Calculated properties

Calculations on AuCuAl2O4 (space group P-6m2) (under 4 GPa pressure) with HSE06 yield a lattice parameter a of 2.860 Å, a c of 11.67 Å, a ρ of 7.603 g/cm³, a mean distance to the closest neighbouring atom of 1.905 Å and a mean distance between the aluminum site and the 6 closest atoms of 1.904 Å.

With PBEsol, we obtain for LaSc4 (space group I4/mmm) (+1.2% uniaxial strain along [001]) a lattice parameter a of 3.289 Å, a c of 23.76 Å, a ρ of 4.118 g/cm³, a mean distance to the closest neighbouring atom of 3.237 Å, a minimum distance from Sc to its nearest neighbors of 3.223 Å and a longest Sc–X distance (X = first-shell neighbor) of 3.482 Å.

Calculations on Ga2Al3P5 (space group R3m) with r2SCAN yield a lattice parameter a of 3.867 Å, a c of 47.35 Å, a ρ of 3.049 g/cm³, a mean distance to the closest neighbouring atom of 2.366 Å, a minimum distance from Ga to its nearest neighbors of 2.359 Å and a longest Ga–X distance (X = first-shell neighbor) of 2.368 Å.

Calculations on HfSnSe2Te2 (space group C2/m) (+2% biaxial strain parallel to (100)) with rVV10 (remark: doubtful) yield a lattice parameter a of 14.25 Å and a strain perpendicular to the (100) plane of -2.178 %.

Calculations on MoPt3 (space group Pmmm) with r2SCAN yield a lattice parameter a of 2.769 Å, a unit-cell parameter b of 3.970 Å, a c of 5.524 Å, a ρ of 18.63 g/cm³ and a mean distance to the closest neighbouring atom of 2.716 Å.

With r²SCAN+D3(BJ), we obtain for W3MoS5Se3 (space group P3m1) a lattice parameter a of 3.216 Å, a c of 25.30 Å, a ρ of 7.658 g/cm³, a mean distance to the closest neighbouring atom of 2.437 Å, a minimum distance from Mo to its nearest neighbors of 2.411 Å and a longest Mo–X distance (X = first-shell neighbor) of 2.412 Å.

With r2SCAN, we obtain for BeSiP2 (space group I-42d) a lattice parameter a of 5.117 Å, a c of 10.20 Å, a ρ of 2.463 g/cm³, a mean distance to the closest neighbouring atom of 2.194 Å and a mean separation ⟨d⟩ between phosphorus and its 4 closest neighbors of 2.214 Å.

Calculations on Cu2CdSnSSe3 (space group Cm) (ε_[010] = +2%, uniaxial) with r2SCAN yield a lattice parameter a of 8.178 Å, a unit-cell parameter b of 8.346 Å, a c of 6.903 Å, a ρ of 5.465 g/cm³, a mean distance to the closest neighbouring atom of 2.403 Å and a minimum distance from Cu to its nearest neighbors of 2.284 Å.